Simulation summary

[PBEsol] HfZr₂Sn₃N₈ [C2/m, monoclinic]: E_mix (ref. Hf₃Sn₃N₈ and Zr₃Sn₃N₈, both R-3m) = 0.629 meV atom⁻¹